CCSD(T)//ωB97X-D3(BJ) run on the gas-phase dissociative ionization e⁻ + TiH(NHMe)3 → TiH(NHMe)2⁺ + NHMe + 2 e⁻ (remark: not checked against measurements) finished: thermodynamic threshold energy at 0 K = 10.35 eV